LDA predicts that intermetallic BaZnInGa2 in Imm2 has a calculated bandgap energy of 0.00 eV.